Calculated properties

## Ta2Al (I4/mcm, no. 140), (101) surface, 9.9 Å film
hybrid DFT (HSE06) results
calculated band gap: 0.00 eV
experiment: bulk Ta2Al (P42/mnm): band gap = 0 eV (metallic, no gap)

## RhAl8 (I4/mmm, no. 139)
WC results
calculated band gap: 0.00 eV

## KFeAlH6 (C2)
DD-RSH-CAM results
calculated band gap: 5.12 eV

## Ru3Ir (P63/mmc), (10-10) surface, 9.3 Å film
hybrid DFT (HSE06) results
calculated band gap: 0.00 eV

## ScNiSi3 (Cmmm, no. 65), (100) surface, 7.6 Å film
hybrid DFT (HSE06) results
calculated band gap: 0.00 eV

## Pb6STe5 (C2/m)
DFT (LDA) results
calculated band gap: 0.61 eV

## Sc2TiZn6 (P6/mmm, no. 191), (10-10) surface, 19.2 Å film
DFT-PBEsol results
calculated band gap: 0.00 eV

## BaCdPCl (R3m, no. 160)
HSE06+D3(BJ) results
calculated band gap: 2.03 eV